Calculated properties

When rhombohedral nickel monoaluminide (NiAl) in R-3m is calculated with PBEsol, the a-axis lattice constant is 4.049 Å, the c lattice constant is 4.955 Å, the density is 6.067 g/cm³, the avg. NN distance r_NN is 2.478 Å and the mean separation ⟨d⟩ between nickel and its 8 closest neighbors is 2.479 Å. In experiments on NiAl (Pm-3m), the density is 5.86 g/cm³.
When Al4As3P in Pm-3m is calculated with PBE, the calculated E_g is 0.00 eV.
When Bi_Ge (next to 2 S and 1 Se) in a sheet of Ge2SSe (1/16 substitution) is calculated with PBEsol, the calculated largest energy gap near the Fermi level is 0.827 eV and the calculated energy separation between the highest filled and lowest empty states is 0.000 eV.
We ran LDA on a two-dimensional structure of orthorhombic Ge2PBr in Pmn2_1 (2-layer-thick film) and found that its EA is 4.50 eV.